When a bilayer of GaSe-type GaInS2 (S-In-Ga-S from the bottom) on PtSe2 in AbC CaaC stacking (sites lettered from the bottom, anions in capitals, strained to a common lattice) is calculated with optB86b-vdW (remark: not checked against measurements; sensitive to the choice of valence shells), the energy relative to AbC AbbA stacking is 81.40 meV per unit cell and the interlayer spacing between the facing atomic planes is 3.653 Å.